Calculated properties

[LDA+U] wurtzite OZn, ε_[0001] = +2%, uniaxial (remark: doubtful): applied uniaxial stress (σ > 0 for tension) = 3.286 GPa